First-principles data

[r2SCAN+rVV10] lithium hexafluoroplumbate(IV) (Li2PbF6) (space group P-31m, No. 162): VB1–VB2 splitting at the VBM = 0.24 eV, closest approach in energy of the top valence band to the next lower band around the VBM = 0.00 eV, magnitude of the exchange splitting of the conduction band edge = 0.00 eV, splitting between the spin-up and spin-down valence band maxima = 0.00 eV
[r2SCAN] TlBiF8 (space group Cmmm, No. 65): VB1–VB2 splitting at the VBM = 0.23 eV, minimum CB to CB+1 separation ΔE_min around the CBM = 2.74 eV, closest approach in energy of the top valence band to the next lower band around the VBM = 0.12 eV